1. Ag2Li [P-3m1, no. 164], (0001) face, 6.8 Å slab: DFT (PBE) E_vac − EF 4.2 eV
2. Ge3Si6C [Cm, no. 8]: PET-OMat-S (machine-learned potential) bulk modulus 87 GPa
3. delafossite CuRhO2 [R-3m], (11-20) surface, 6.1 Å film: DFT (PBEsol) surface energy per unit area 1.4 J/m2
4. MgGeN2 [R3m], neutral Ge interstitial, 28-atom cell, from the pure elements: r2SCAN meta-GGA formation enthalpy 4.3 eV